DFT results

HSE06 gives a (112̄0) slab of Y₂SnC (space group R3̄m) (5.4-Å-thick slab) (remark: doubtful: it includes the strain energy of another functional's geometry) a surface energy of 1.38 J/m2.

HSEsol predicts that a (101̄0) slab of ZrCuAl (space group P6̄2m) (5.7-Å-thick slab) (remark: doubtful: it includes the strain energy of another functional's geometry) has a surface energy of 2.37 J/m2.

r2SCAN+D3(BJ)-ATM gives the (100) surface of YCuOSe (space group P4/nmm) (5.8 Å film) a surface energy of 1.19 J/m2.

PBEsol predicts that a (110) slab of Sc₅Co₄Ga (space group P4/mmm) (4.4-Å-thick slab) has a surface energy of 1.62 J/m2.

PET-MAD-S 1.6 (machine-learned potential) predicts that a (100) slab of Cd₆SSe₄Te (space group C2) (6.5-Å-thick slab) has a surface energy of 0.40 J/m2.

HSE06 predicts that the (110) surface of YZrN2 (space group P4/mmm) (9.4 Å film) (remark: doubtful: it includes the strain energy of another functional's geometry) has a surface energy of 1.19 J/m2.

PBEsol predicts that the (110) surface of Ag2PbBr4 (space group C2/m) (8.5 Å film) has a surface energy of 0.13 J/m2.

MEAM (force field) predicts that a (0001) slab of Pd₃Cu (space group P6₃/mmc) (4.4-Å-thick slab) has a surface energy of 1.34 J/m2.

HSE06 predicts that the (11-20) surface of Zn4S3Te (space group R3m) (3.9 Å film) has a surface energy of 0.23 J/m2.

HSE06 gives a (112̄0) slab of SrPdAs (space group P6₃/mmc) (6.4-Å-thick slab) (remark: doubtful: it includes the strain energy of another functional's geometry) a surface energy of 1.01 J/m2.

SevenNet-0 (machine-learned potential) gives a (110) slab of ZrAu₂Ga (space group Fm3̄m) (7.0-Å-thick slab) a surface energy of 0.84 J/m2.

r2SCAN predicts that the (010) surface of TiRu6Si5 (space group Cmmm) (6.2 Å film) has a surface energy of 1.82 J/m2.

PBEsol predicts that a (010) slab of Al₄PAsSb₂ (space group Cm) (4.1-Å-thick slab) has a surface energy of 0.59 J/m2.

LDA predicts that a (100) slab of Cs₂Rb₂OAt₂ (space group I4/mmm) (11.3-Å-thick slab) (remark: doubtful: it includes the strain energy of another functional's geometry) has a surface energy of 0.21 J/m2.

GAM gives a (101̄0) slab of YNi₂Ga (space group P6₃/mmc) (10.6-Å-thick slab) (remark: doubtful: it includes the strain energy of another functional's geometry) a surface energy of 1.76 J/m2.

PBEsol gives a (110) slab of HfRhCuZn (space group F4̄3m) (4.4-Å-thick slab) a surface energy of 1.73 J/m2.

PBEsol gives the (110) surface of VMnFeAl (space group F-43m) (8.0 Å film) (remark: doubtful) a surface energy of 2.83 J/m2.

HISS gives a (101̄0) slab of TaNiGa (space group P6̄2m) (10.9-Å-thick slab) (remark: doubtful: it includes the strain energy of another functional's geometry) a surface energy of 3.03 J/m2.

r2SCAN+D4 gives a (101̄1) slab of SrLa₂ (space group P3̄m1) (15.5-Å-thick slab) a surface energy of 0.64 J/m2.

PBEsol gives the (110) surface of ScPt2Si (space group Cmcm) (10.3 Å film) a surface energy of 2.14 J/m2.

HSE06 predicts that a (001) slab of Cs₄CaF₅ (space group I4/m) (4.5-Å-thick slab) (remark: doubtful: it includes the strain energy of another functional's geometry) has a surface energy of 0.15 J/m2.

HSE06 predicts that a (101̄1) slab of Pt₂PdGe₄ (space group R3̄m) (10.2-Å-thick slab) (remark: doubtful: it includes the strain energy of another functional's geometry) has a surface energy of 0.80 J/m2.

r2SCAN predicts that the (110) surface of Ta5Mo (space group P4/mmm) (6.9 Å film) has a surface energy of 2.70 J/m2.

HSE06 predicts that the (010) surface of PbSnSSe (space group Cm) (6.3 Å film) has a surface energy of 0.39 J/m2.

HISS predicts that a (100) slab of Pt₅Sn (space group C2/m) (12.5-Å-thick slab) (remark: doubtful: it includes the strain energy of another functional's geometry) has a surface energy of 1.86 J/m2.

HISS gives a (100) slab of Bi₂S₂Se (space group Immm) (12.2-Å-thick slab) (remark: doubtful: it includes the strain energy of another functional's geometry) a surface energy of 0.17 J/m2.

PBEsol gives the (11-20) surface of Li2NbF6 (space group P-31m) (9.9 Å film) a surface energy of 0.93 J/m2.

PBEsol gives a (100) slab of Zr₂AgAl (space group I4/mmm) (8.6-Å-thick slab) a surface energy of 1.70 J/m2.

PET-OMat-S+D3(BJ) (machine-learned potential) predicts that the (110) surface of BeCdO2 (space group I-42d) (6.5 Å film) has a surface energy of 1.25 J/m2.

HSE06 predicts that a (100) slab of RhPt₈Pd₂ (space group C2/m) (6.8-Å-thick slab) (remark: doubtful: it includes the strain energy of another functional's geometry) has a surface energy of 1.74 J/m2.

HSE06 predicts that a (010) slab of ZrTi₅C₆ (space group C2/m) (13.9-Å-thick slab) (remark: doubtful: it includes the strain energy of another functional's geometry) has a surface energy of 3.99 J/m2.

MACE-MPA-0 (machine-learned potential) predicts that a (112̄0) slab of BaIrGeO₆ (space group P312) (7.7-Å-thick slab) (remark: not the ground state) has a surface energy of 0.66 J/m2.